Within r²SCAN+rVV10, the reaction Hf(OtBu)4 → Hf(OtBu)3* + OtBu* (Hf(OtBu)4 = tetrakis(tert-butoxo)hafnium) on clean TiN(100) surface (1.78 nm² cell) (remark: crowded by its periodic images) is found to have a net Bader charge of the reacting Ti atom at the TS of 1.84 e, a net Bader charge of the reacting Hf atom at the TS of 2.37 e and a net Bader charge of the reacting O atom at the TS of -1.21 e.